Computed values

We ran PBEsol ΔSCF on r2SCAN geometries on Sb_N in wurtzite GaN (charge 0, atom: N with 4 Ga at 1.96 to 1.97 Å, 5.1 Å from the defect) (remark: such values missed their lab check) and found that its core-level N 1s binding-energy shift (relative to the perfect crystal) is 0.05 eV. When an unsupported (010) nanosheet comprising 6 cationic layers of m-HfO2 (P21/c) (clean slab) is calculated with one-shot HSE06 on r2SCAN+rVV10 orbitals and geometries (remark: this method missed its lab check; the k-mesh can miss a band edge), the ionisation energy (from the bulk band edge, mean of both faces) is 9.00 eV. When t-phase ZrO2 (space group P42/nmc) with 6.25 cation% Si (epitaxially strained to the (001) plane of the polar phase at -1% biaxial strain, in its own lowest-energy orientation, single Zr30Si2O64 SQS) is calculated with r2SCAN+rVV10 (remark: not checked against measurements; the tetragonal cell is distorted, and is tetragonal only on average), the mean optical permittivity is 4.95. We ran ωB97M-V//ωB97X-D3(BJ) on the gas-phase dissociation WCl3⁻ → WCl2⁻ + Cl (remark: not checked against measurements; a ground state's spin is unsure) and found that its dissociation energy at 0 K is 4.16 eV. We ran r2SCAN + defect scattering theory on Ga on Si's site in CoSi (P213) (remark: not checked against measurements; only the initial slope, as a whole at.% may add far less) and found that its residual resistivity in the dilute limit is 67.4 μΩ cm per at.%. We ran RPBE//rev-vdW-DF2 on the reaction Ru(acac)2(CO)2* + O* → Ru(acac)(CO)2* + CH3C(O)2CHC(CH3)O* on Ru(10-15) (acac: acetylacetonate) (remark: a much lower path may exist; DFT didn't follow the whole path) and found that its activation barrier from the separately adsorbed reactants is 1.76 eV. When a substrate-free ZrO2 film with a thickness of 8 cation layers, cut parallel to the (011) plane of the polar Pca21 crystal (polar axis along c, under -1.5% biaxial strain, 1 OH⁻ adsorbed on the positive surface and 1 H⁺ on the negative surface per 37 Å² cell) is calculated with r2SCAN+rVV10 (remark: not checked against measurements), the mean cation Bader charge in cation layer 1 (counted from the polarization's positive face) is 2.63 e, the mean cation Bader charge in cation layer 2 (counted from the polarization's positive face) is 2.65 e, the mean cation Bader charge in cation layer 3 (counted from the polarization's positive face) is 2.67 e, the mean cation Bader charge in cation layer 4 (counted from the polarization's positive face) is 2.67 e, the mean cation Bader charge in cation layer 5 (counted from the polarization's positive face) is 2.68 e and the mean cation Bader charge in cation layer 6 (counted from the polarization's positive face) is 2.68 e. When a Zn atom (bonded to 4 O at 1.89 to 2.19 Å) in amorphous In-Zn oxide (In:Zn = 1:3) (defect-free, quenched sample 2) is calculated with HSE06 on r2SCAN geometries (remark: such values missed their lab check; a learned potential made the glass), the quadrupole coupling C_Q of ⁶⁷Zn is 29.0 MHz. We ran r2SCAN on an O atom (bonded to 2 Ga and 1 Zn; 1.81 Å from the defect) at interstitial H (charge +1; as a hydroxyl; nearest metals Zn at 2.4 Å, Ga at 2.5 Å, Ga at 2.6 Å, In at 2.8 Å and In at 3.0 Å) in amorphous InGaZnO4 of low density (4.75 g/cm³) (remark: such values missed their lab check; a learned potential made the glass; includes a lasting rearrangement of the glass) and found that its quadrupole coupling C_Q of ¹⁷O is 4.60 MHz and its field-gradient asymmetry η is 0.88. We ran optB88-vdW//rev-vdW-DF2 on the reaction iPr-amd* + O* → CH3CH(CH3)NC(CH3)NC(CH3)CH3* + OH* on Cu(111) (iPr-amd: N,N'-diisopropylacetamidinate) (remark: not checked against measurements) and found that its reaction energy (each species adsorbed separately) is 0.16 eV. We ran r2SCAN on Mn on the Al site at the coincidence interface between NiAl(110) and O-terminated α-quartz SiO2(0001) (one impurity atom per 1.74 nm², near-coincidence match of 15:8 surface cells, in-plane rotation 30°, misfit accommodated by straining SiO2 2.9% and 0.8%) (remark: not checked against measurements; an idealized interface, with no sites tried inside the SiO2; the partner has distorted) and found that its segregation energy from a substitutional site in bulk NiAl (negative if bound) (most stable site) is -0.48 eV. When Sn on Zn's site in wurtzite ZnO (P63mc) (with the pure elements as reservoirs) is calculated with rev-vdW-DF2 with HSE06 band edges (remark: not checked against measurements), the formation energy with Fermi level in mid gap is -0.29 eV and the most stable charge with Fermi level in mid gap is 2 e.